First-principles data

crystal, space group, functional, mean distance from the Hg site to its 12 nearest neighbours [Å]
Hg2Pd, No. 12, r2SCAN, 3.111
Cu7Hg3, No. 12, r2SCAN, 2.751